According to r²SCAN on r²SCAN+rVV10 geometries, a surface Hf atom (bonded to 6 O, and to C of the adsorbate; 1.6 Å below the adsorbate-free surface's top heavy atom) beside intact adsorbed RuCp2 on hydroxylated (1̄11) face of monoclinic-phase HfO₂ bearing 2.3 terminal and 2.3 bridging OH groups per square nanometer (areal coverage of 0.76 per square nanometer) (remark: less sure, as electrons probably drifted into a level that the hole pulls down) has a Q_Bader of Hf (final state, incl. core-hole charge) of 2.75 e.